When PdSi<sub>3</sub>Zr in P2/m is calculated with hybrid DFT (HSE06), the electronic density of states near the Fermi level (within about 0.2 eV) is 0.190 states/eV per atom.
When TaRh in P21/m is calculated with r2SCAN+rVV10, the electronic density of states near the Fermi level (within about 0.2 eV) is 0.612 states/eV per atom and the Fermi velocity averaged over the Fermi surface is 5.011 10⁵ m/s.
When Sc4AuCu2Zn in R-3m is calculated with hybrid DFT (HSE06), the electronic density of states near the Fermi level (within about 0.2 eV) is 0.521 states/eV per atom, the Hill shear modulus is 47.91 GPa, the E<sub>Hill</sub> is 122.2 GPa, the C<sub>11</sub> is 164.4 GPa, the C<sub>12</sub> is 59.17 GPa and the C<sub>13</sub> is 49.67 GPa.
When rhombohedral lanthanum ferrite (+2% uniaxial strain along [11-20]) is calculated with DFT-PBEsol (remark: doubtful: the cells may differ in a second way, such as a distortion that only some of them made, so their differences needn't come from the stated change), the electronic density of states near the Fermi level (within about 0.2 eV) is 0.532 states/eV per atom, the spin polarization near the Fermi level is -64.16 % and the total energy per atom referenced to zero strain is 1.946 meV/atom.
We ran DFT-PBEsol on MoRu<sub>4</sub>Ti<sub>5</sub> in P4/mmm (+1.5% shear strain between [001] and [110]) and found that its electronic density of states near the Fermi level (within about 0.2 eV) is 0.546 states/eV per atom, its total energy per atom referenced to zero strain is 0.762 meV/atom and its shear stress τ is 1.171 GPa.
When HfMoO<sub>6</sub>Sr<sub>2</sub> in Fm-3m (on the lattice of Ba2HfMoO6) is calculated with rMS-RPBEl (remark: doubtful: the cells may be in different spin or electronic states, so their differences needn't come from the stated change), the electronic density of states near the Fermi level (within about 0.2 eV) is 0.325 states/eV per atom.
When Fe4Co2SiGe in P-4m2 (+4.5% shear strain between [001] and [100]) is calculated with DFT (r2SCAN), the electronic density of states near the Fermi level (within about 0.2 eV) is 0.607 states/eV per atom, the spin polarization near the Fermi level is -28.87 %, the largest local magnetic moment (spin contribution) is 2.825 μB, the total energy per atom referenced to zero strain is 10.55 meV/atom and the shear stress τ is 6.749 GPa.
When Sc5Fe4Cu in P4/mmm is calculated with DFT-PBEsol, the electronic density of states near the Fermi level (within about 0.2 eV) is 1.056 states/eV per atom, the spin polarization near the Fermi level is -45.24 % and the largest local magnetic moment (spin contribution) is 1.048 μB.
When Fe<sub>2</sub>Pt in Fd-3m (spins up-up-down-down) is calculated with DFT-PBEsol (remark: doubtful), the electronic density of states near the Fermi level (within about 0.2 eV) is 1.224 states/eV per atom and the total energy with respect to the ferromagnetically initialised state is 192.7 meV per Fe atom.
We ran DFT (LDA) on MgRh<sub>4</sub>TiZn<sub>2</sub> in P4/mmm (+2.4% shear strain between [100] and [001]) and found that its electronic density of states near the Fermi level (within about 0.2 eV) is 0.383 states/eV per atom.
When MoRu in Pm-3m is calculated with DFT (r2SCAN), the electronic density of states near the Fermi level (within about 0.2 eV) is 1.153 states/eV per atom, the Fermi velocity averaged over the Fermi surface is 4.955 10⁵ m/s, the spin polarization near the Fermi level is 28.81 % and the largest local magnetic moment (spin contribution) is 0.691 μB.
We ran hybrid DFT (HSE06) on GeInP in R3m and found that its electronic density of states near the Fermi level (within about 0.2 eV) is 0.258 states/eV per atom and its Fermi velocity averaged over the Fermi surface is 9.053 10⁵ m/s.